DFT results

r2SCAN meta-GGA run on CdHg2S4Zn in I-42m finished: B_0 = 64 GPa
r2SCAN+rVV10 run on K2Mg6N4P6SSrTh4 in I4/mmm finished: B_0 = 56 GPa